First-principles data

## Ag solute at the (10-13)[1-210] symmetrical tilt grain boundary in hcp Ru, areal solute density 1/0.67 nm⁻²
DFT-r2SCAN results
remark: not checked against measurements; the host has moments that may be an artifact
segregation energy to the free surface, referenced to a substitutional solute in bulk Ru, without solute migration to another surface site after cleavage (negative favours segregation): -2.31 eV